DFT results

Formula	System	Theory	Remark	Energy cost of releasing the etch product from the surface into the gas phase [eV]
β-ZrF₄(100) plus one ZrF₄ formula unit	reaction Zr(PMe3)2* + 4 F* → ZrF4(PMe3)2(g) at the added Zr atom (originally bonded to 6 F), 1.54 nm² cell	RPBE//r²SCAN+rVV10	not checked against measurements; a state may be metastable	0.14
α-AlF₃(011̄2) at the pentacoordinated surface site	reaction Al(Me2amd)* + 2 F* → Al vacancy + AlF2(Me2amd)(g) (Me2amd = N,N'-dimethylacetamidinate) at a top Al atom (originally bonded to 5 F), 1.92 nm² cell	r²SCAN+rVV10	not checked against measurements	6.27
amorphous-phase HfO₂, θ(F) = 6.7 nm⁻²	reaction Hf(NMe2)* + 3 F* → Hf vacancy + HfF3(NMe2)(g) at a top Hf atom (originally bonded to 5 F and 1 O), 1.19 nm² cell	rev-vdW-DF2//r²SCAN+rVV10	not checked against measurements; one patch of a glass that a learned potential made; the surface is metastable, as it has a lower form	3.70
(111)-oriented bixbyite In₂O₃ with a clean surface	reaction InCl3(DME)* + 3 H* (on O) → In vacancy holding 3 H + InCl3(DME)(g) (DME = 1,2-dimethoxyethane) at a top In atom (originally bonded to 5 O), 1.78 nm² cell	r²SCAN+rVV10	not checked against measurements; a state may be metastable; the last uptake includes an O atom's return to its site	3.10
LaF3(0001)	reaction LaBr2* + F* → La vacancy + LaFBr2(g) at a top La atom (originally bonded to 9 F), 1.33 nm² cell	RPBE//r²SCAN+rVV10	not checked against measurements	2.99
(101̄4) FeCl₂	reaction FeH* + Cl* → Fe vacancy + FeHCl(g) at a top Fe atom (originally bonded to 5 Cl), 1.50 nm² cell	RPBE//r²SCAN+rVV10	not checked against measurements; a structure isn't fully relaxed; includes a rearrangement of the surface; its electronic state is in doubt; the vacancy's form may be peculiar to r2SCAN+rVV10	0.83
(1̄11) face of β-ZrF₄	reaction Zr(hfac)* + 3 F* → Zr vacancy + ZrF3(hfac)(g) at a top Zr atom (originally bonded to 6 F), 1.80 nm² cell	RPBE//r²SCAN+rVV10	not checked against measurements	0.11
(111) CdF₂	reaction Cd(CH3)* + F* → Cd vacancy + CdF(CH3)(g) at a top Cd atom (originally bonded to 7 F), 1.50 nm² cell	HSE06-D3(BJ)//r²SCAN+rVV10	not checked against measurements; a state may be metastable	2.66